CuAlTe2 (I-42d): theory against experiment

### Thermal expansion at 300 K
| source | value | notes |
|---|---|---|
| fully quasi-harmonic phonons in HSE06 (with r2SCAN's k-mesh correction) | 10.3 10⁻⁶/K | calculated |
| r2SCAN+rVV10 | 8 10⁻⁶/K | calculated |
| r2SCAN, quasi-harmonic to first order | 9.3 10⁻⁶/K | calculated |
| first-order quasi-harmonic phonons in HSE06 (with r2SCAN's k-mesh correction) | 9.7 10⁻⁶/K | calculated |
| PET-OMAD-S (machine-learned potential) | 6.831 10⁻⁶/K | calculated |
| r2SCAN | 9.8 10⁻⁶/K | calculated |
| PBEsol, quasi-harmonic to first order | 7.6 10⁻⁶/K | calculated |
| PBEsol | 6.791 10⁻⁶/K | calculated |
| expt. | 9.13 10⁻⁶/K | chalcopyrite, powder, 298 K, average over directions, (2a+c)/3, X-ray diffraction |